Formula  Space group  Method  Remark  Mixing enthalpy with respect to Fmm2 MoSi₃C₄ and Fmm2 WSi₃C₄ [meV/atom]
MoWSi₆C₈  Amm2  r2SCAN+rVV10  doubtful: it includes the strain energy of another functional's geometry  25.49